Calculated properties

We ran r²SCAN+D3(BJ) on vacancy-ordered double perovskite PdRb2Br6 (Fm-3m) and found that its bulk modulus K is 18 GPa.

We ran r2SCAN on orthorhombic PbMgKCs (Ama2) and found that its heat of formation is -0.23 eV per atom.

When Sn2SSeTe2 (P3m1) is calculated with rev-vdW-DF2, the V/N is 27.9 Å³ per atom.

We ran HISS on tetragonal Ga2PdSc2 (P4/mbm) and found that its bulk modulus K is 104 GPa.

We ran HSE06 on monoclinic Sn3TiS4Se4 (Pm) (uniaxial [010] strain of +3%, laterally clamped) and found that its calculated E_g^dir is 0.890 eV.

We ran PBEsol on cubic SnNi4U (F-43m) (remark: doubtful) and found that its net spin moment is 0.15 Bohr magnetons per atom.

When hexagonal AuAgNa2Se2 (P-6m2) is calculated with PBEsol, the heat of formation is -0.54 eV per atom.

We ran r²SCAN+rVV10 on a two-dimensional crystal of Nb2S2SeTe (remark: doubtful: it includes the strain energy of another functional's geometry) and found that its heat of formation is -0.94 eV per atom.

When orthorhombic GaBPAs (Pmm2) is calculated with HLE16 (remark: doubtful), the mean high-frequency relative permittivity is 9.708 and the mean long-wavelength refractive index is 3.116.

We ran PET-OMat-S (machine-learned potential) on trigonal Pb4GeSi7 (P3m1) and found that its elastic tensor component C44 is 3.25 GPa and its Voigt-Reuss-Hill Poisson ratio ν_VRH is 0.400.

When trigonal ZrSiC2 (P3m1) is calculated with r2SCAN, the V/N is 13.4 Å³ per atom.

When monoclinic IrCaSr2S6 (P21/c) is calculated with PET-OMat-S (machine-learned potential), the heat of formation is -1.21 eV per atom.